{"formula": "Sr₃Au₂Bi₂", "sg": "C2/m, No. 12", "xc": "r2SCAN+rVV10", "electric field gradient Vzz at Bi [×10²¹ V/m²]": 71.1, "(Vxx − Vyy)/Vzz at the Bi site": 0.64, "absolute value of the nuclear quadrupole coupling constant of bismuth [MHz]": 726, "position of the highest-frequency peak in the bismuth NQR spectrum [MHz]": 117}
{"formula": "Ca2Pd3Bi", "sg": "R-3m", "xc": "r²SCAN", "electric field gradient Vzz at Ca [×10²¹ V/m²]": -0.48, "(Vxx − Vyy)/Vzz at the Ca site": 0.00, "absolute value of the nuclear quadrupole coupling constant of calcium [MHz]": 0.478, "position of the highest-frequency peak in the calcium NQR spectrum [MHz]": 0.102, "electric field gradient Vzz at Pd [×10²¹ V/m²]": -7.80, "(Vxx − Vyy)/Vzz at the Pd site": 0.01}
{"formula": "Ti₂CrIr", "sg": "P4/mmm, No. 123", "xc": "r²SCAN", "electric field gradient Vzz at Ti [×10²¹ V/m²]": -0.15, "(Vxx − Vyy)/Vzz at the Ti site": 0.00, "absolute value of the nuclear quadrupole coupling constant of titanium [MHz]": 0.874, "position of the highest-frequency peak in the titanium NQR spectrum [MHz]": 0.187, "electric field gradient Vzz at Cr [×10²¹ V/m²]": 4.11, "(Vxx − Vyy)/Vzz at the Cr site": 0.00}
{"formula": "Cs3InS3", "sg": "C2/m", "xc": "r2SCAN+rVV10", "electric field gradient Vzz at In [×10²¹ V/m²]": 11.1, "(Vxx − Vyy)/Vzz at the In site": 0.48, "absolute value of the nuclear quadrupole coupling constant of indium [MHz]": 208, "position of the highest-frequency peak in the indium NQR spectrum [MHz]": 33.9}